Simulation summary

We ran GGA-PBEsol on monoclinic Pd3PtGe2 (space group C2/c) (remark: doubtful: it relaxed to a cell whose proportions differ from the given one's by over 8%; without LO-TO splitting) and found that its highest zone-center phonon is 278 cm-1.